DFT results

Task: estimate the r²SCAN+rVV10 with HSE06 band edges result for F-43m InP(110) on Pnma Sb2Se3(100).
Answer: VBO (film relative to the substrate) 0.683 eV and CBO (film relative to the substrate) 0.724 eV

Task: estimate the r²SCAN+rVV10 with HSE06 band edges result for Pnma LaGaO3(001) on R-3c LaAlO3(10-14).
Answer: VBO (film relative to the substrate) -0.0426 eV and CBO (film relative to the substrate) 0.218 eV

Task: estimate the r²SCAN+rVV10 with HSE06 band edges result for SrTe(100) (Fm$\bar{3}$m) deposited on KNdTe$_2$(10$\bar{1}$4) (R$\bar{3}$m) (remark: 4f levels left out).
Answer: VBO (film relative to the substrate) -0.151 eV and CBO (film relative to the substrate) 0.458 eV

Q: What does r²SCAN+rVV10 with HSE06 band edges give for Ca$_3$V$_2$O$_8$(100) (C2/m) deposited on GeTe(11$\bar{2}$0) (R3m)?
A: The VBO (film relative to the substrate) is -4.05 eV and the CBO (film relative to the substrate) is 0.245 eV.